crystal & symmetry & system & theory & result \\
\hline
Al3As2P & Cmc21 & - & PW91 & directionally averaged hole effective mass (harmonic mean) 0.343 m0 \\
monoclinic ordered CrAs$_{0.5}$P$_{3.5}$ & Cc, no. 9 & - & GGA-PBE & a 5.231 Å; cell length b 10.87 Å; unit-cell parameter c 11.14 Å; β angle of the conventional unit cell 94.60 ° \\
orthorhombic ordered In$_{0.5}$Ga$_{0.5}$P$_{0.5}$As$_{0.5}$ & Pmm2, no. 25 & (100) biaxial strain, ε$_∥$ = +1%, ε$_⊥$ = 0 & GGA-PBE & mean NN distance 2.502 Å; shortest P–X distance (X in the first shell) 2.449 Å; largest P–ligand distance in the first coordination shell 2.592 Å \\
orthorhombic ordered W$_{0.5}$Mo$_{0.5}$Se$_2$ & Pmmn, no. 59 & (010)-plane biaxial strain: +1% & GFN1-xTB (tight binding) & volume per atom 19.7 Å3/atom \\